At the GGA-PBE level, cubic nickel (space group Im-3m) shows a cell length a of 2.801 angstrom, a volumetric mass density of 8.868 g cm⁻³ and an average nearest-neighbour interatomic distance of 2.426 angstrom. Experimentally, Ni (bcc, Im-3m) has a = 2.82 Å (film, for GaAs(001), epitaxial on GaAs(001), grown at 170 K). Experimentally, Ni (cubic, Fm-3m) has a density of 8.9 g/cm³ (293 K).
At the GFN1-xTB (tight binding) level, monoclinic Cu7Zn (space group P2/m) (+0.8% equibiaxial strain in (001)) shows a cell volume per atom of 14.7 A^3/atom.